reaction MoF5(g) + 5/2 H2(g) → Mo(s) + 5 HF(g) | r2SCAN+rVV10//rev-vdW-DF2 (remark: this method missed its lab check, putting depositions too far uphill) | electronic energy of reaction: 0.85 eV | ΔG at 200 °C with each gas at 1 bar: 0.22 eV | ΔG at 300 °C with each gas at 1 bar: 0.02 eV | ΔG at 400 °C with each gas at 1 bar: -0.18 eV
reaction Ru(cod)(CO)3(g) + 2 HCHO(g) → Ru(s) + 4 C2H2(g) + 5 CO(g) + 4 H2(g), cod: 1,5-cyclooctadiene | RPBE//rev-vdW-DF2 (remark: this method missed its lab check, putting depositions too far uphill) | electronic energy of reaction: 11.55 eV | ΔG at 200 °C with each gas at 1 bar: 3.09 eV | ΔG at 300 °C with each gas at 1 bar: 1.60 eV | ΔG at 400 °C with each gas at 1 bar: 0.11 eV
reaction IrCl(CO)3(g) + 1/2 SiH4(g) → Ir(s) + 1/2 SiCl2(g) + 3 CO(g) + H2(g) | RPBE//rev-vdW-DF2 (remark: this method missed its lab check, putting depositions too far uphill) | electronic energy of reaction: 1.99 eV | ΔG at 200 °C with each gas at 1 bar: -0.12 eV | ΔG at 300 °C with each gas at 1 bar: -0.52 eV | ΔG at 400 °C with each gas at 1 bar: -0.92 eV
the reaction Rh(CH2CHCHCH2)Cp(g) + 9/2 N2H4(g) → Rh(s) + 9 HCN(g) + 10 H2(g) | optB88-vdW//rev-vdW-DF2 (remark: this method missed its lab check, putting depositions too far uphill) | electronic energy of reaction: 8.50 eV | ΔG at 200 °C with each gas at 1 bar: -3.28 eV | ΔG at 300 °C with each gas at 1 bar: -5.17 eV | ΔG at 400 °C with each gas at 1 bar: -7.08 eV